Calculated properties

compound	space group	case	method	calculated band gap [eV]
ordered W0.5Mo0.5O2	Imm2, No. 44	-	SCAN+rVV10	0.0
SrAlSiO4F	C2/c	-	DD-RSH-CAM+SOC	9.4
GaInB2N4	Amm2, No. 38	-	HSE06	3.2
Zn3CdGeO6	R3m, No. 160	using the CdZn3SnO6 cell parameters	HSE06	1.3